Ag2GaAlS4 (I-4, No. 82), (001) plane strained biaxially by +0.8%
functional: DFT-PBEsol
strain normal to the (001) plane: -1.182 %

Sr2TiNbO6 (P4/mmm, No. 123), (001) plane strained biaxially by +1.5%
functional: DFT-PBEsol
strain normal to the (001) plane: -0.774 %

Ba2HfPbO6 (P4/mmm, No. 123), (001) plane strained biaxially by +0.75%
functional: DFT-PBEsol
strain normal to the (001) plane: -0.401 %

ordered Hf0.25Zr0.75C (P4/mmm, No. 123), (001) plane strained biaxially by -1%
functional: DFT-PBEsol
strain normal to the (001) plane: 0.426 %

defect chalcopyrite cadmium selenogallate, (001) plane strained biaxially by +3%
functional: DFT-r2SCAN
strain normal to the (001) plane: -3.643 %

BaSrHfTiO6 (P4/nmm, No. 129), (001) plane strained biaxially by -0.75%
functional: DFT-PBEsol
strain normal to the (001) plane: 0.404 %

ordered Ge0.5Si2.5N4 (I-4, No. 82), (001) plane strained biaxially by +0.8%
functional: DFT-PBEsol
strain normal to the (001) plane: -0.891 %

Ba2ScNbO6 (P4/mmm, No. 123), (001) plane strained biaxially by -2%
functional: DFT-PBEsol
strain normal to the (001) plane: 1.331 %

beta-cristobalite silicon(IV) oxide (I-42d, No. 122), (001) plane strained biaxially by +1.5%
functional: DFT-PBE
strain normal to the (001) plane: -0.511 %

argentic oxide (P4_2/mmc, No. 131), (001) plane strained biaxially by -1.6%
functional: DFT-PBEsol
strain normal to the (001) plane: 1.727 %

LiCH3O3 (Pna21), -0.5% biaxial strain in the (001) plane
functional: PBE+D3(BJ)
strain normal to the (001) plane: 0.394 %

AlZrCN (P4/mmm, No. 123), (001) plane strained biaxially by +0.75%
functional: DFT-PBEsol
strain normal to the (001) plane: -0.520 %

Ag4Cu5Sn2Sb (Cm, No. 8), (001) plane strained biaxially by -4.5%
functional: DFT-PBEsol
strain normal to the (001) plane: 7.492 %

Sr2HfTiO6 (I4/m, No. 87), (001) plane strained biaxially by +0.75%
functional: DFT-PBE
strain normal to the (001) plane: -0.447 %

ScGaAl2N4 (P-42m, No. 111), (001) plane strained biaxially by +1.6%
functional: DFT-PBEsol
strain normal to the (001) plane: -2.081 %

SnCSi6 (P-42m, No. 111), (001) plane strained biaxially by -1%
functional: DFT-PBE
strain normal to the (001) plane: 0.868 %

WMoO6 (P4mm), +1.2% biaxial strain in the (001) plane
functional: DFT-PBE
strain normal to the (001) plane: -1.348 %

D022 titanium trialuminide, (001) plane strained biaxially by -3%
functional: DFT-PBEsol
strain normal to the (001) plane: 1.273 %

CoNi4Si10 (I4/mmm, No. 139), (001) plane strained biaxially by +1%
functional: DFT-PBE
strain normal to the (001) plane: -1.404 %

chalcopyrite copper indium selenide (I-42d, No. 122), (001) plane strained biaxially by +1.5%
functional: DFT-PBEsol
strain normal to the (001) plane: -2.022 %

K2MgH4 (I4/mmm, No. 139), (001) plane strained biaxially by +1.2%
functional: DFT-PBEsol
strain normal to the (001) plane: -0.623 %

Hf4N3 (I4/mmm, No. 139), (001) plane strained biaxially by +1%
functional: DFT-r2SCAN
strain normal to the (001) plane: -0.680 %

matlockite-type BaFCl, (001) plane strained biaxially by +0.8%
functional: DFT-PBE
strain normal to the (001) plane: -0.891 %

SrCu2O3 (Cmmm, No. 65), (001) plane strained biaxially by -1%
functional: DFT-PBE
remark: doubtful
strain normal to the (001) plane: 0.805 %